r2SCAN run on V_Ga near the interface of SiO₂ on the polar faces of GaN, in GaN, 3.9 Å from interface 2 (GaN (0001̄), N face, against SiO₂), 4 N neighbours (remark: one site in one model; one charge is only metastable; the defect moves or rebonds away from this site; not converged with the cell's size; an unsure charge correction; the same calculation in HSE06 missed its lab check) finished: E(+4/+3) − EV, with EV of GaN = -0.36 eV